Computed values

Task: estimate the HSE result for a Si vacancy near the interface of SiO2 on the polar faces of 4H-SiC (6.4 Å into the 4H-SiC from interface 2, the C face, (000-1), of 4H-SiC against SiO2, at a site bonded to 4 C) (remark: one site in one model; this method missed its lab check).
Answer: isotropic C-13 hyperfine coupling of the atom with the most spin at charge state -3 125.7 MHz